DFT results

the product complex of the gas-phase silylation Sc(Me-amd)Cp2 + Si2H6 → Sc(SiH3)Cp2 + SiH3N(C(CH3)(NCH3))(CH3), singlet; Me-amd: N,N'-dimethylacetamidinate by ωB97X-D3(BJ) -> d(Sc–N) for the bond broken by the reaction 2.38 Å, Mayer bond index of the Sc-N bond that the reaction cleaves 0.33, length of the Si-Si bond cleaved in the reaction 3.51 Å, MBO(Si–Si), bond broken by the reaction 0.04, Sc-Si bond distance (bond that forms during the reaction) 2.70 Å, Mayer bond order for the scandium–silicon bond established in the course of the reaction 0.82